Relaxed structures from a DFT study of an ordered monolayer of the phosphonic acid C11H25O4P (R-PO(OH)2 → RPO3H* + H*, R = 11-hydroxyundecyl, H* on a surface anion) on bare GaN(10-10)

They can include metastable forms, forms that only their symmetry keeps from distorting, and reference structures, such as a clean host or a free molecule. Many lattices were held, and may come from another functional. Learned potentials proposed many of the starting structures, and made any amorphous part.

A slab (22 C, 40 Ga, 50 H, 40 N, 8 O and 2 P atoms), relaxed in rev-vdW-DF2 with the first 40 atoms held:
162
Lattice="-13.6372 -1.5158 0 -0.3234 -6.0632 0 0 0 48" pbc="T T F"
N -5.444 -6.62 1
N -13.497 -5.104 1
N -2.652 -5.104 1
N -10.705 -3.588 1
N -7.912 -2.072 1
Ga -12.642 -6.679 1.248
Ga -9.85 -5.163 1.248
Ga -7.057 -3.647 1.248
Ga -4.265 -2.131 1.248
Ga -1.473 -0.616 1.248
Ga -4.343 -5.317 1.797
Ga -12.396 -3.802 1.797
Ga -1.551 -3.802 1.797
Ga -9.604 -2.286 1.797
Ga -6.812 -0.77 1.797
N -10.855 -6.64 1.881
N -8.063 -5.125 1.881
N -5.271 -3.609 1.881
N -13.324 -2.093 1.881
N -2.479 -2.093 1.881
N -4.051 -5.856 3.729
N -12.104 -4.341 3.729
N -1.259 -4.341 3.729
N -9.312 -2.825 3.729
N -6.519 -1.309 3.729
Ga -11.179 -6.043 3.779
Ga -0.334 -6.043 3.779
Ga -8.387 -4.527 3.779
Ga -5.595 -3.012 3.779
Ga -2.803 -1.496 3.779
N -12.261 -7.38 4.649
Ga -5.745 -6.065 4.622
N -9.469 -5.864 4.649
Ga -2.953 -4.549 4.622
N -6.677 -4.348 4.649
Ga -11.006 -3.033 4.622
Ga -0.161 -3.033 4.622
N -3.885 -2.832 4.649
Ga -8.214 -1.517 4.622
N -1.093 -1.316 4.649
Ga -12.562 -6.815 6.507
N -5.454 -6.608 6.513
Ga -9.778 -5.297 6.514
N -13.49 -5.097 6.489
N -2.656 -5.101 6.489
Ga -6.985 -3.794 6.521
N -10.711 -3.582 6.492
Ga -4.197 -2.258 6.512
N -7.91 -2.072 6.49
Ga -1.397 -0.751 6.506
Ga -7.165 -6.823 7.438
Ga -4.353 -5.283 7.415
N -8.089 -5.11 7.437
Ga -12.393 -3.797 7.438
Ga -1.555 -3.78 7.395
N -5.277 -3.569 7.438
Ga -9.609 -2.27 7.416
N -13.329 -2.08 7.425
N -2.491 -2.062 7.442
N -10.874 -6.612 7.451
N -1.245 -4.348 9.223
N -9.305 -2.821 9.236
Ga -13.955 -7.572 9.256
Ga -11.167 -6.057 9.308
N -4.033 -5.861 9.307
Ga -8.355 -4.519 9.321
N -12.098 -4.351 9.321
Ga -5.638 -3.053 9.326
Ga -2.795 -1.5 9.288
N -6.538 -1.334 9.341
Ga -5.817 -5.95 10.024
N -3.885 -2.845 10.149
N -9.456 -5.881 10.183
Ga -2.922 -4.529 10.169
N -6.683 -4.354 10.178
Ga -10.967 -3.043 10.214
Ga -0.176 -3.042 10.191
N -11.931 -1.351 10.177
N -1.077 -1.325 10.156
Ga -8.247 -1.555 10.27
H -9.614 -5.525 11.143
H -4.021 -2.603 11.141
H -1.104 -1.004 11.148
H -12.516 -7.189 11.157
O -2.513 -4.8 11.949
O -10.363 -3.584 11.876
O -0.202 -3.603 11.953
O -8.254 -2.087 12.036
H -5.019 -6.536 12.104
H -2.701 -2.002 12.466
O -0.413 -6.064 12.607
P -1.086 -4.718 12.645
H -11.012 -6.857 12.707
H -6.594 -4.791 12.934
P -9.396 -2.8 12.892
C -5.32 -6.552 13.199
H -5.819 -1.224 13.272
H -4.922 -4.469 13.408
H -3.775 -3.023 13.448
C -3.058 -2.186 13.497
C -10.448 -1.482 13.542
C -5.778 -5.144 13.588
H -11.406 -1.968 13.808
O -8.857 -3.719 13.924
C -3.774 -0.942 14.007
H -3.382 -6.168 14.054
H -0.991 -1.936 14.09
H -11.689 -5.196 14.235
C -1.427 -4.057 14.287
H -9.365 -6.131 14.429
C -1.847 -2.578 14.358
C -10.256 -6.712 14.723
H -2.2 -4.707 14.734
H -6.609 -2.901 14.717
H -0.507 -4.212 14.872
C -6.236 -4.998 15.045
H -4.103 -1.132 15.045
C -11.381 -5.762 15.138
H -7.273 -5.366 15.122
H -12.254 -6.383 15.423
H -12.54 -3.379 15.402
H -2.081 -2.361 15.417
C -6.192 -3.542 15.514
H -9.648 -1.318 15.555
H -5.622 -5.612 15.727
H -5.136 -3.238 15.666
H -10.235 -4.142 16
C -11.122 -4.749 16.254
H -7.269 -1.207 16.349
H -0.087 -0.013 16.337
C -12.359 -3.855 16.387
H -13.242 -4.5 16.569
H -8.034 -3.607 16.603
C -6.989 -3.295 16.794
H -1.784 -4.213 17.068
H -10.915 -5.266 17.213
C -6.975 -1.826 17.218
H -11.484 -2.091 17.313
C -13.653 -1.95 17.36
C -12.356 -2.759 17.452
H -5.955 -1.509 17.504
H -0.876 -1.126 17.45
H -6.605 -3.933 17.614
H -3.087 -2.225 17.559
H -8.404 -5.658 17.986
C -1.811 -4.59 18.109
H -8.957 -1.826 18.096
H -2.669 -5.286 18.169
H -13.289 -6.197 18.327
C -0.519 -5.368 18.373
C -7.925 -1.523 18.369
H -12.252 -3.203 18.461
H -4.166 -3.199 18.585
C -3.249 -2.577 18.593
O -8.218 -6.208 18.771
C -2.051 -3.405 19.046
H -1.159 -2.752 19.076
H -7.645 -2.095 19.269
H -0.535 -5.783 19.398
O -3.454 -1.379 19.36
H -2.217 -3.767 20.078
H -3.784 -1.628 20.242

A slab (22 C, 40 Ga, 50 H, 40 N, 8 O and 2 P atoms), relaxed in rev-vdW-DF2 with the first 40 atoms held:
162
Lattice="-13.6372 -1.5158 0 -0.3234 -6.0632 0 0 0 48" pbc="T T F"
N -5.444 -6.62 1
N -13.497 -5.104 1
N -2.652 -5.104 1
N -10.705 -3.588 1
N -7.912 -2.072 1
Ga -12.642 -6.679 1.248
Ga -9.85 -5.163 1.248
Ga -7.057 -3.647 1.248
Ga -4.265 -2.131 1.248
Ga -1.473 -0.616 1.248
Ga -4.343 -5.317 1.797
Ga -12.396 -3.802 1.797
Ga -1.551 -3.802 1.797
Ga -9.604 -2.286 1.797
Ga -6.812 -0.77 1.797
N -10.855 -6.64 1.881
N -8.063 -5.125 1.881
N -5.271 -3.609 1.881
N -13.324 -2.093 1.881
N -2.479 -2.093 1.881
N -4.051 -5.856 3.729
N -12.104 -4.341 3.729
N -1.259 -4.341 3.729
N -9.312 -2.825 3.729
N -6.519 -1.309 3.729
Ga -11.179 -6.043 3.779
Ga -0.334 -6.043 3.779
Ga -8.387 -4.527 3.779
Ga -5.595 -3.012 3.779
Ga -2.803 -1.496 3.779
N -12.261 -7.38 4.649
Ga -5.745 -6.065 4.622
N -9.469 -5.864 4.649
Ga -2.953 -4.549 4.622
N -6.677 -4.348 4.649
Ga -11.006 -3.033 4.622
Ga -0.161 -3.033 4.622
N -3.885 -2.832 4.649
Ga -8.214 -1.517 4.622
N -1.093 -1.316 4.649
Ga -12.557 -6.814 6.51
N -5.455 -6.608 6.515
Ga -9.778 -5.3 6.516
N -13.492 -5.097 6.489
N -2.656 -5.099 6.487
Ga -6.985 -3.797 6.523
N -10.711 -3.583 6.491
Ga -4.196 -2.256 6.509
N -7.914 -2.077 6.494
Ga -1.398 -0.748 6.503
Ga -4.35 -5.283 7.414
N -8.088 -5.113 7.433
Ga -12.396 -3.793 7.433
Ga -1.559 -3.775 7.392
N -5.271 -3.569 7.429
Ga -9.61 -2.277 7.43
N -13.334 -2.077 7.418
N -2.493 -2.057 7.44
Ga -6.846 -0.763 7.438
N -10.871 -6.614 7.455
Ga -0.334 -6.04 9.242
N -1.26 -4.335 9.221
Ga -11.156 -6.041 9.318
N -4.026 -5.86 9.312
Ga -8.357 -4.551 9.33
N -12.099 -4.34 9.314
Ga -5.629 -3.054 9.311
N -9.315 -2.852 9.258
Ga -2.792 -1.5 9.288
N -6.54 -1.346 9.343
Ga -5.82 -5.953 9.998
N -12.282 -7.376 10.137
N -6.67 -4.358 10.147
N -9.451 -5.915 10.187
Ga -2.923 -4.523 10.183
Ga -11.006 -3 10.192
Ga -0.173 -3.037 10.182
N -3.885 -2.84 10.154
N -1.075 -1.32 10.153
Ga -8.25 -1.581 10.284
H -12.495 -7.185 11.135
H -4.033 -2.589 11.142
H -1.096 -0.998 11.144
H -9.468 -5.564 11.182
O -13.814 -5.117 11.943
O -2.491 -4.78 11.966
O -10.681 -3.114 12.004
O -8.28 -2.189 12.049
H -4.933 -6.536 12.129
H -2.631 -1.984 12.477
O -0.395 -6.064 12.621
O -8.763 -4.696 12.555
P -1.052 -4.712 12.644
P -9.255 -3.28 12.666
H -6.483 -4.781 12.907
C -5.232 -6.538 13.217
H -5.739 -1.202 13.299
H -4.813 -4.464 13.424
H -3.698 -3.004 13.46
C -2.979 -2.169 13.51
C -5.684 -5.123 13.585
C -3.688 -0.925 14.028
H -3.294 -6.153 14.065
H -0.914 -1.92 14.097
H -11.086 -7.148 14.319
C -1.349 -4.042 14.297
H -9.353 -6.777 14.388
C -9.488 -2.843 14.394
C -1.769 -2.563 14.368
H -10.29 -3.521 14.741
H -2.112 -4.69 14.765
H -6.467 -2.825 14.833
C -9.807 -1.396 14.779
H -0.412 -4.199 14.858
H -8.566 -3.174 14.902
C -6.163 -4.966 15.036
H -7.226 -5.272 15.098
H -4.005 -1.112 15.071
H -2.007 -2.342 15.425
C -5.994 -3.533 15.543
H -4.915 -3.283 15.536
H -11.784 -4.96 15.634
H -5.605 -5.635 15.714
H -13.157 -3.015 16.274
C -9.879 -1.322 16.309
H -9.589 -5.32 16.595
H -12.533 -6.163 16.691
C -11.755 -5.375 16.661
H -10.705 -1.973 16.651
H -8.957 -1.773 16.713
H -6.822 -1.161 16.682
H -1.439 -5.772 16.756
C -10.39 -6.007 16.936
H -7.621 -3.533 16.976
C -6.54 -3.287 16.95
H -2.937 -3.805 17.106
H -0.557 -2.65 17.124
C -13.34 -3.477 17.265
C -6.328 -1.842 17.402
H -5.249 -1.605 17.388
C -12.111 -4.283 17.67
H -6.049 -3.975 17.663
H -2.187 -0.754 17.712
C -1.638 -6.14 17.782
H -11.247 -3.604 17.798
H -10.266 -6.108 18.032
H -4.057 -4.809 18.066
C -3.161 -4.159 18.128
C -0.101 -0.874 18.259
H -12.882 -1.704 18.417
H -7.49 -5.684 18.547
C -1.984 -4.951 18.678
H -12.275 -4.748 18.662
H -1.112 -4.279 18.775
C -6.859 -1.552 18.799
O -3.453 -2.964 18.875
H -7.929 -1.838 18.874
O -7.003 -6.241 19.184
H -0.322 -1.328 19.243
H -6.306 -2.141 19.548
H -2.228 -5.311 19.696
H -3.713 -3.226 19.778
